Computed values

LAK gives Mg2 S3 Se1 Zn2 (P1, #1) (P1-type order, 50% pairs of dissimilar atoms) (remark: doubtful: it includes the strain energy of another functional's geometry) an E_f of -1.33 eV atom⁻¹.
PET-MAD-S 1.6 (machine-learned potential) gives Pd2CuSb (P-6m2) (remark: without LO-TO splitting) a maximum zone-center phonon frequency (no LO-TO splitting) of 214 cm^-1.